Ag$_{4}$CuIn$_{3}$ (space group P3m1, no. 156) was studied in DFT-PBEsol, where its density of states within about 0.2 eV of the Fermi energy equals 0.272 states/eV per atom. Within DFT-HSE06, YGe3 (space group Cmcm) is found to have a density of states within about 0.2 eV of the Fermi energy of 0.297 states/eV per atom. S$_{6}$SnW$_{2}$ (space group P3m1, no. 156) (-1% biaxial strain in the (0001) plane) was studied in HSE06+D3(BJ), where its calculated minimum direct band gap equals 1.976 eV. Within SCAN, Ag2CuSiO4 (space group I-4) (remark: doubtful: it includes the strain energy of another functional's geometry) is found to have a formation energy from the elements of -1.3 eV per atom. cadmium telluride (space group P6$_{3}$/mmc, no. 194) (at 4 GPa) was studied in DFT-PBEsol, where its calculated band-gap energy equals 0.0 eV. Experimentally, CdTe (F-43m) at ambient pressure has a band gap of 1.56 eV (0 K). B$_{2}$F$_{2}$O$_{3}$Sr (space group P31m, no. 157) was studied in rev-vdW-DF2, where its formation energy from the elements equals -3.1 eV per atom. Within evGW0@r2SCAN, CaO$_{3}$Pd (space group P6$_{3}$mc, no. 186) (on the lattice of CaNiO3) is found to have a calculated band-gap energy of 3.2 eV. Within DFT-HSE06, delafossite YCuO2 (space group R-3m) is found to have a stiffness matrix element C33 of 284.8 GPa, a stiffness matrix element C44 of 16.28 GPa and a Poisson's ratio (Voigt–Reuss–Hill average) of 0.359. Within DFT-PBEsol, NaBeAs (space group P63/mmc) (-2% biaxial strain in the (10-10) plane) is found to have a static dielectric constant ε$_{0}$ of 12. FeCo2Ga (space group P4/mmm) was studied in PBEsol+SOC, where its density of states within about 0.2 eV of the Fermi energy equals 0.462 states/eV per atom, its maximum atom-resolved spin moment equals 2.723 μB and its max. abs. orbital moment on a single atom equals 0.057 μB. Within r2SCAN+rVV10, Ag$_{3}$NiPt$_{2}$ (space group C2/m, no. 12) is found to have a density of states within about 0.2 eV of the Fermi energy of 0.563 states/eV per atom. Al$_{3}$As$_{2}$GaPSb (space group Imm2, no. 44) (Imm2 order with 50% unlike pairs) was studied in DFT-PBEsol, where its atomic volume equals 24 Å^3/atom. BrI$_{2}$ (space group C2, no. 5) (+1% uniaxial strain along [100]) was studied in PBEsol+D3(BJ) (remark: doubtful), where its directionally averaged hole effective mass (harmonic mean) equals 0.974 mₑ. Pd3S (space group Cmcm) (-1.5% uniaxial strain along [100]) was studied in DFT-HSE06, where its density of states within about 0.2 eV of the Fermi energy equals 0.183 states/eV per atom, its strain energy per atom equals 1.447 meV per atom and its uniaxial stress (tension positive) equals -2.002 GPa. CoFeTiV (space group F$\bar{4}$3m, no. 216) (+1.6% biaxial strain in the (001) plane, other dimensions held) was studied in PBEsol+DMFT, where its max. long-lived d moment (PM state) equals 0.740 μB, its max. d-shell μ$_{inst}$ equals 1.980 μB and its effective mass enhancement equals 2.045. Cr$_{3}$Hf$_{2}$N$_{7}$Ti$_{2}$ (space group R3m, no. 160) (at 3 GPa) was studied in DFT-PBEsol, where its density of states within about 0.4 eV of the Fermi energy equals 0.330 states/eV per atom, its spin polarisation in the vicinity of the Fermi level equals -20.38 % and its maximum atom-resolved spin moment equals 2.147 μB.